[DFT (r2SCAN)] Li₅N₅V₂ (C2/m): calculated energy gap = 1.6 eV